Simulation summary

Sb segregated at the Σ3 (111)[1-10] symmetric tilt grain boundary in fcc Cu, substituting for Cu on the boundary plane, one solute atom per 0.66 nm²; r²SCAN (remark: this method missed its lab check); E_seg vs. substitutional solute in bulk Cu (E_seg < 0: segregation favored) 0.00 eV